Simulation summary

formula  case  method  remark  change in apparent activation energy relative to the clean surface, both measured from the gas phase [eV]
*CH3CH2I → *CH3CHI + *H on Ru(0001) predosed with oxygen to 9.8 atoms nm⁻²  periodic surface cell of 1.02 square nanometres  rev-vdW-DF2  this method missed its lab check on clean surfaces' barriers; the layer rearranges into a higher form than its reference, and a lower one may exist; the clean surface's value is doubtful  1.39
Mo((CH3)3CN)2Cl2* -> Mo((CH3)3CN)Cl2* + (CH3)3CN* on Mo(110) with 11.4×10¹⁴ O cm⁻² preadsorbed  periodic surface cell of 1.75 square nanometres  RPBE//rev-vdW-DF2  the layer has a lower arrangement that the search missed; the layer rearranges into a higher form than its reference, and a lower one may exist; the clean surface was searched harder than the layer  4.50
the reaction Ti(CH3CH(CH3)O)4* → Ti(CH3CH(CH3)O)3* + CH3CH(CH3)O* on Si-terminated C54-TiSi2(111) precovered with 7.7 CH3 per nm²  1.82 nm² cell  rev-vdW-DF2  this method missed its lab check on clean surfaces' barriers; the surface itself rearranges; the layer rearranges into a higher form than its reference, and a lower one may exist; a lower path, on which other bonds change too, may exist; it binds differently on the clean surface  2.51
reaction IrCp(CO)2* + O* → Ir(cyclo[CCHCHCHCH])(CO)2* + OH* on Ir(211) precovered with 7.7 O per nm²  periodic surface cell of 1.82 square nanometres  optB88-vdW//rev-vdW-DF2  the same calculation in rev-vdW-DF2 missed its lab check on clean surfaces' barriers; the clean surface's cell may differ in width  2.90
Ni(CH2CHCH2)2* dissociation to Ni(CH2CHCH2)(CH2CHCH)* and H* on the Al/Ni-terminated NiAl(110) surface at a preadsorbed C2H5 coverage of 5.3 nm⁻²  periodic surface cell of 0.94 square nanometres  RPBE//rev-vdW-DF2  the layer has a lower arrangement that the search missed; the layer rearranges into a higher form than its reference, and a lower one may exist; it binds differently on the clean surface  2.58
the reaction Co(CH2CHCH2)(CO)3* → Co(CO)3* + CH2CHCH2* on Co/Si-terminated CoSi(100) precovered with 14.1 Si per nm²  1.56 nm² cell  optB88-vdW//rev-vdW-DF2  the same calculation in rev-vdW-DF2 missed its lab check on clean surfaces' barriers; the barrier may be far too high, as the path may not begin at the reactant's lowest pose; the surface itself rearranges; DFT didn't follow the whole path; it binds differently on the clean surface  0.89
surface reaction SiH4* → SiH3* + H* on CsCl-type RuSi (110), Ru/Si-terminated, carrying 8.2 Cl per nm² beforehand  periodic surface cell of 0.97 square nanometres  optB88-vdW//rev-vdW-DF2  the same calculation in rev-vdW-DF2 missed its lab check on clean surfaces' barriers; the layer has a lower arrangement that the search missed; the surface itself rearranges; the layer rearranges into a higher form than its reference, and a lower one may exist; the search may have missed a lower arrangement of the layer  0.62
the reaction Rh(EtCp)(chd)* + O* → Rh(cyclo[CH2CHCHCHCHCH])(EtCp)* + OH* on Rh(211) precovered with 7.9 O per nm²  1.78 nm² cell, chd: 1,3-cyclohexadiene  optB88-vdW//rev-vdW-DF2  the same calculation in rev-vdW-DF2 missed its lab check on clean surfaces' barriers; the surface itself rearranges; the layer rearranges into a higher form than its reference, and a lower one may exist; the barrier may be too low, as DFT didn't follow the whole path; the clean surface's cell may differ in width  1.82
reaction Pt(CH3)2(CO)2* → Pt(CH3)2(CO)* + CO* on Si-terminated PtSi(011) (axes b < a < c) precovered with 5.7 Cl per nm²  periodic surface cell of 1.58 square nanometres  r2SCAN+rVV10//rev-vdW-DF2  the same calculation in rev-vdW-DF2 missed its lab check on clean surfaces' barriers; it binds differently on the clean surface  2.06
adsorbed SiH3CH3 → adsorbed SiH2CH3 + adsorbed H on Ni/Si-terminated NiSi(111) bearing 0.6 iPr-dad ligands per nm²  1.54 nm² cell, iPr-dad: 1,4-diisopropyl-1,4-diazabutadiene  RPBE//rev-vdW-DF2  the saddle is mainly another motion than the bond's breaking; the clean surface's cell may differ in width; it binds differently on the clean surface  0.05
surface reaction SiHCl3* → SiCl3* + H* on silicon-terminated NbSi2(10-12) precovered with 7.8 CH3/nm²  periodic surface cell of 1.53 square nanometres  optB88-vdW//rev-vdW-DF2  the same calculation in rev-vdW-DF2 missed its lab check on clean surfaces' barriers; the surface itself rearranges; the layer rearranges into a higher form than its reference, and a lower one may exist; may include a further rebuilding of the surface; the saddle is mainly another motion than the bond's breaking; the clean surface's value is doubtful  1.03
reaction AlCl3* → AlCl2* + Cl* on Al-terminated γ-TiAl(110) precovered with 6.6 I per nm²  periodic surface cell of 1.37 square nanometres  r2SCAN+rVV10//rev-vdW-DF2  the same calculation in rev-vdW-DF2 missed its lab check on clean surfaces' barriers; the barrier may be far too high, as the path may not begin at the reactant's lowest pose; the surface itself rearranges; may include a further rebuilding of the surface; the slab's lower magnetic state isn't used; it binds differently on the clean surface  1.91
dissociation of adsorbed SiH4 into adsorbed SiH3 and H on the Br-covered, Si-terminated Mo3Si(110) surface (7.4 Br nm⁻²)  periodic surface cell of 1.35 square nanometres  optB88-vdW//rev-vdW-DF2  the same calculation in rev-vdW-DF2 missed its lab check on clean surfaces' barriers; it binds differently on the clean surface  1.66